Q: What does DFT (r2SCAN) give for SrHfAu2 (P4/mmm) (on the lattice of SrHfPd2)?
A: The DOS near EF (about ±0.2 eV) is 0.682 states/eV per atom.

Q: What does hybrid DFT (HSE06) give for AgAu5In2 (I4/mmm) (remark: doubtful: it relaxed to a cell whose proportions differ from the given one's by over 8%)?
A: The DOS near EF (about ±0.2 eV) is 0.272 states/eV per atom.